DFT results

At the r²SCAN+rVV10 level, a short-circuited Mo(110)/Hf<sub>0.5</sub>Zr<sub>0.5</sub>O<sub>2</sub>(001)/Mo(110) capacitor with a polar Pca2_1 film (8 cation planes thick, ordered alloy, bcc Mo strained to fit the film, abrupt single-domain model, polarization counted from cubic fluorite, with 1/2 O removed and 1/2 F added for each outermost cation at its top interface, polarized away from the top interface) (remark: not checked against measurements; includes any change in the interface's reconstruction) shows an energy change from the stoichiometric interface (relative to O2 and F2 at 0 K, uncorrected) of 0.32 eV per O replaced.
According to r²SCAN-D4//ωB97X-D3(BJ), the CoO + Cl channel of gas-phase CoOCl dissociation (remark: not checked against measurements) has a bond dissociation energy at 0 K of 4.24 eV.
At the PBE0-D3(BJ)/SMD//B3LYP-D4 level, the aqueous oxidation of the Si-Si bond of Si(SiH3)2(OH)-SiH3 (a cluster model of silicon) by peracetic acid (3 further explicit waters, etchant at 1 mol/L, multistep oxidation) (remark: this method missed its lab check) shows a Gibbs energy of the reactant complex relative to the separated reactants (25 °C) of 19.0 kJ/mol, a Gibbs energy of the first transition state relative to the separated reactants (Si-O forms, 25 °C) of 85.9 kJ/mol, a Gibbs energy of the intermediate relative to the separated reactants (adduct, 25 °C) of 75.9 kJ/mol, a Gibbs energy of the second transition state relative to the separated reactants (Si-O forms, Si-Si breaks and O-O breaks, 25 °C) of 79.6 kJ/mol and a Gibbs energy of the product complex relative to the separated reactants (25 °C) of -483.3 kJ/mol.
At the a collision-limit estimate on PBE0-D3(BJ) level, the gas-phase reaction Ir(C5Me5)(chd) → Ir(chd) + C5Me5 (chd: 1,3-cyclohexadiene) (remark: not checked against measurements) shows a log10 of an upper bound on the high-pressure rate constant in s⁻¹ (200 °C) of -34.6, a log10 of an upper bound on the high-pressure rate constant in s⁻¹ (300 °C) of -24.7 and a log10 of an upper bound on the high-pressure rate constant in s⁻¹ (400 °C) of -17.8.
At the PBEsol on HSE06 geometries level, Rh on Si's site in diamond cubic Si (Fd-3m) (charge 0, spin 1/2, about C3v symmetry, nucleus: Si with 4 Si at 2.35 to 2.36 Å, 6.06 Å from the atom with the most spin, mean of 3 alike) (remark: sensitive to the k-mesh) shows a net spin on the atom (in its Voronoi cell) of 0.036 electrons.
At the HSE06 on r²SCAN+rVV10 geometries level, cation-anion co-doped bulk Al<sub>0.67</sub>Sc<sub>0.33</sub>N in the graphite-like hexagonal phase (sheets held planar, Ti replacing 2.08% of cations and C replacing 2.08% of anions) (stress-free, one quasi-random Al31Sc16TiCN47 cell) (remark: this method missed its lab check) shows a calculated band gap (counting any defect levels) of 2.35 eV.
At the harmonic transition-state theory on rev-vdW-DF2 level, Ir(CH<sub>3</sub>NC(CH<sub>3</sub>)NCH<sub>2</sub>)(CO)<sub>2</sub>(ad) → Ir(CO)<sub>2</sub>(ad) + CH<sub>3</sub>NC(CH<sub>3</sub>)NCH<sub>2</sub>(ad) on IrAl(110) (Al/Ir termination) (remark: this method missed its lab check on barriers) shows a log10 of the forward rate constant in s⁻¹ (200 °C) of 7.3, a log10 of the forward rate constant in s⁻¹ (300 °C) of 8.2, a log10 of the forward rate constant in s⁻¹ (400 °C) of 8.8 and a log10 of the backward rate constant in s⁻¹ (300 °C, per site at unit coverages) of 1.7.
At the LAK on r²SCAN geometries level, a Zn atom (bonded to 4 O; 3.48 Å from the defect) (the lower in coupling of 2 such) at an O vacancy (charge 0; the missing O was bonded to 2 In and 1 Zn; nearest metals Zn at 1.7 Å, In at 1.9 Å, In at 2.1 Å, In at 3.3 Å and Zn at 3.5 Å) in a-In–Ga–Zn–O with cation ratio In:Ga:Zn = 2:1:3 (remark: such values missed their lab check; a learned potential made the glass; it may ionize in a larger cell) shows a quadrupole coupling C_Q of ⁶⁷Zn of -15.0 MHz.
At the r²SCAN+rVV10 level, h-BN monolayer, free-standing, with a 21.8° tilt grain boundary of 5- and 7-membered rings with like-atom B-B bonds, and one Re atom (where it lands from above) shows a Bader charge of Re of -0.08 e, a Hirshfeld moment of Re of 2.94 μB, a net spin moment of 3 μB and a shortest Re-B distance of 2.04 Å.
At the PBEsol level, an anatase TiO<sub>2</sub> supercell of 16 formula units containing 3 substitutional Sc (Ti site) and 1 interstitial Sc (lowest arrangement found, stress-free, space group P1, the ideal anatase cell's axes a ≤ b, single domain at 0 K and fixed strain) (remark: the same calculation in r2SCAN+rVV10 missed its lab check; seems to include a switch that may be irreversible; the cell is polar, so this may be a frozen ferroelectric's response) shows a permittivity between fields of ±1 MV/cm (along a) of 91.2, a polarization induced by 1 MV/cm (along a, in the stiffer sense) of 5.64 μC/cm², an energy density stored at 1 MV/cm (along a, in the stiffer sense) of 2.76 J/cm³, a polarization induced by 1 MV/cm (along a, in the softer sense) of 10.33 μC/cm² and an energy density stored at 1 MV/cm (along a, in the softer sense) of 3.00 J/cm³.
At the HSE06 + Boltzmann transport with a constant mean free path level, calcium rhodium boride (CaRh<sub>2</sub>B<sub>2</sub>) (Fddd) (r2SCAN structure, axes a < b < c) (remark: the same calculation in r2SCAN missed its lab check) shows an apparent carrier density from the size of the mean Hall coefficient at 295 K of 0.973 ×10²² cm⁻³ and a Hall mobility at 295 K per nm of mean free path of 1.33 cm²/(V s).
According to r²SCAN-D4//PBE0-D3(BJ), the gas-phase reaction MoCl4(NCMe)2 + NH3 → MoCl3(NH2)(NCMe)2 + HCl (NCMe: acetonitrile) (remark: not checked against measurements) has a reaction enthalpy at 298 K of 48.0 kJ/mol.
At the HSE06 level, O<sub>i</sub> in B<sub>4</sub>C (Cm) (with the pure elements as reservoirs) (remark: a lower state may be missing; not checked against measurements) shows a formation energy with Fermi level in mid gap of -1.78 eV, a most stable charge with Fermi level in mid gap of 0.00 e and a formation energy with Fermi level at valence band top (charge 0) of -1.78 eV.
At the r²SCAN level, a Ga atom (bonded to 4 O at 1.78 to 1.88 Å) in a-In–Ga–Zn–O with cation ratio In:Ga:Zn = 2:2:1 (defect-free, quenched sample 5) (remark: such values missed their lab check; a learned potential made the glass) shows a quadrupole coupling C_Q of ⁷¹Ga of 25.1 MHz and a field-gradient asymmetry η of 0.28.
According to r²SCAN+rVV10, a C atom (bonded to O and 2 C, and to Ru of the surface; C-O 1.42 Å, C-C 1.44 to 1.50 Å, C-surface Ru 2.11 Å) of intact adsorbed hexafluoroacetylacetone (enol) on clean Ru(0001) (coverage 0.99 per nm²) has a height above the adsorbate-free surface's top heavy atom of 2.1 Å.
At the r²SCAN with semicore states level, an O atom (bonded to 2 Ga and 1 Zn at 1.89 to 2.03 Å) in amorphous In-Ga-Zn oxide (In:Ga:Zn = 1:1:2) (defect-free, quenched sample 5) (remark: such values missed their lab check; a learned potential made the glass) shows a quadrupole coupling C_Q of ¹⁷O of 4.85 MHz.
According to HISS + transition-state theory with a kT/h prefactor, an N(Si)2 dangling-bond defect near the Si(001)/Si<sub>2</sub>N<sub>2</sub>O interface (4.6 Å into the amorphous Si2N2O from interface 1, total charge 0, reaction: N• + H2 → N-H + H) (remark: one path at one site in one model; not checked against measurements) has a log10 of the zero-point-corrected reverse rate per second (at 125 °C) of 5.9 and a log10 of the zero-point-corrected reverse rate per second (at 400 °C) of 9.0.
According to r²SCAN + a Boltzmann size-effect model, intermetallic YAu<sub>2</sub> (I4/mmm) ((001) top surface, current in that plane and perpendicular to [100], single crystal with fully diffuse surfaces) (remark: not checked against measurements; its bulk resistivity comes from a calculation that missed its lab check) has a square-wire resistivity at 295 K (5 nm wide) of 40.7 μΩ cm, a square-wire resistivity at 295 K (10 nm wide) of 26.5 μΩ cm and a square-wire resistivity at 295 K (20 nm wide) of 19.2 μΩ cm.
According to PBEsol (partly with r²SCAN force constants) + T-matrix, Hf on C's site in 3C-SiC (F-43m) (charge +2, Hf relaxed off the site, like an interstitial beside a vacancy) (remark: not checked against measurements; the defect's scattering is probably a little low; a weak resonance can come from the cell's size; from a small supercell, whose images affect the defect strongly) has a resonant phonon-scattering frequency of 3.5 THz.
At the ωB97M-V/SMD//B3LYP-D4 level, the intermediate in the aqueous cleavage of the Ge-H bond of Ge(GeH3)2F-H (a cluster model of germanium) by HF2⁻ (3 further explicit waters, etchant at 1 mol/L, associative path; at this point: adduct) shows a Ge-H Wiberg bond order (bond to the leaving group) of 0.94, an intrinsic atomic orbital charge on the central Ge of 0.60 e and an intrinsic atomic orbital charge on the leaving H of -0.09 e.
At the PBE0-D3(BJ) on r²SCAN+rVV10 geometries level, one H2O molecule in porous organosilicate glass (SiCOH) with two methyl groups to three Si (modelled as Si27C18O45H54) (remark: not checked against measurements; the glass is a bond-switching model) shows a solution energy at the lowest site (from the free gas, negative if bound, median over 5 cells) of -0.44 eV.
According to HSE06-D3(BJ)//r²SCAN+rVV10, the reaction OH* + MeSO3H → O3SMe* + H2O (MeSO3H = methanesulfonic acid) on a-HfO<sub>2</sub> (6.7 OH/nm²) (1.19 nm² cell) (remark: not checked against measurements; one patch of a glass that a learned potential made; other bonds change too) has a reaction energy (from the separated reactants to the separated products) of -0.24 eV and a desorption energy of the gaseous product of 1.95 eV.
At the ωB97M-V//ωB97X-D3(BJ) level, the fragmentation of an isolated GaH<sub>2</sub>(NiPr<sub>2</sub>) molecule into GaH<sub>2</sub>⁻ and NiPr<sub>2</sub> upon electron attachment (remark: not checked against measurements) shows a thermochemical threshold energy at 0 K of 2.18 eV.
According to scalar-relativistic LDA, a neutral Al atom interacting with a neutral As atom in vacuum (lowest electronic state found, spin-unrestricted) (remark: unlike r2SCAN's) has a net number of unpaired spins (0.3 Å apart) of 0.00, a net number of unpaired spins (0.35 Å apart) of 0.00 and a net number of unpaired spins (2 Å apart) of 0.00.
At the r²SCAN ΔSCF on r²SCAN+rVV10 geometries level, an N atom (bonded to C and N, and to Ti of the surface) of intact adsorbed benzotriazole on clean C54 TiSi<sub>2</sub>(001) surface (coverage 0.64 per nm²) (remark: its lab check passed, but had no case like this; the thin slab distorts; the surface is metastable, as it has a lower form) shows a core-level N 1s binding energy (from the Fermi level, calibrated to one measured line) of 399.03 eV.
According to transition-state theory on ωB97M-V//r²SCAN+rVV10, tricarbonyl(2,3-dimethylbutadiene)ruthenium adsorbed on NH<sub>2</sub>/NH-terminated amorphous Si<sub>3</sub>N<sub>4</sub> (4.3 NH<sub>2</sub>/nm², 4.3 NH/nm²) (1.16 nm² cell, gas at 10 Pa) (remark: not checked against measurements; one patch of a glass that a learned potential made; the slab has a lower form) has a log10 of the equilibrium fractional coverage by the intact molecule, ignoring reactions (250 °C) of -6.7.
According to LAK on r²SCAN geometries, an In atom (bonded to 5 O; 2.47 Å from the defect) at an O vacancy holding one H (charge -1; as H on metal; the missing O was bonded to 3 In and 1 Zn; nearest metals In at 1.7 Å, Zn at 2.1 Å, In at 2.5 Å, In at 2.6 Å and In at 3.4 Å) in a-In–Ga–Zn–O with cation ratio In:Ga:Zn = 5:1:3 (remark: such values missed their lab check, which had only other elements; a learned potential made the glass; it may ionize in a larger cell; metals trap two of the electrons, and in HSE06 such forms are almost never as stable as charge +1) has a quadrupole coupling C_Q of ¹¹⁵In of 188 MHz.
At the r²SCAN with HSE06 band edges level, Ru<sub>Al</sub> in α-Al<sub>2</sub>O<sub>3</sub> (R-3c) (remark: a charge may not be stable) shows a lowest stable charge of -5 e.
At the scalar-relativistic ωB97M-V level, a neutral Ga atom interacting with a neutral Y atom in vacuum (lowest electronic state found, head-on collision, by centre-of-mass energy) (remark: not checked against measurements) shows a distance of closest approach (at 1 eV) of 2.149 Å, a distance of closest approach (at 3 eV) of 1.947 Å, a distance of closest approach (at 10 eV) of 1.658 Å, a distance of closest approach (at 30 eV) of 1.378 Å, a distance of closest approach (at 100 eV) of 1.081 Å and a distance of closest approach (at 300 eV) of 0.830 Å.
According to RPBE//r²SCAN+rVV10, the reaction Hf* + 4 F* + 4 SiBr4(g) → Hf vacancy + HfBr4(g) + 4 SiFBr3(g) at a top Hf atom (originally bonded to already come out onto the surface, 6.3 Å from its site, and has 6 F) on fluorinated monoclinic HfO2(-111), with 18.3 F per nm² (in a rebuilt form of the surface, 1.31 nm² cell) (remark: r2SCAN+rVV10 missed its lab check on which materials etch; the surface has many rebuilt forms, and lower ones may exist; the surface is metastable, as it has a lower form) has an overall reaction energy per atom removed of 0.15 eV.
According to rev-vdW-DF2, an ordered monolayer of the thiol C10H5F17S (R-SH → RS* + H*, R = 1H,1H,2H,2H-perfluorodecyl, H* on a surface anion) on bare m-WO<sub>3</sub>(001) surface (1.84 molecules per nm², 1 per cell) (remark: this kind of calculation missed its lab check; such changes were mostly too negative; protons moved, so the layer isn't quite the equation's product) has a change in work function on coating (the step in the vacuum level, with no band bending) of -0.51 eV.
At the rev-vdW-DF2 level, an ordered monolayer of the carboxylic acid C13H26O2 (R-COOH → RCOO* + ½ H2, R = dodecyl) on clean Co(0001) (5.44 molecules per nm², 2 per cell) shows a number of gauche bonds in the tails of 0 per cell, a mean number of bonds to the surface of 2 per molecule and a mean bond length from the molecule's O to the surface's Co of 1.99 Å.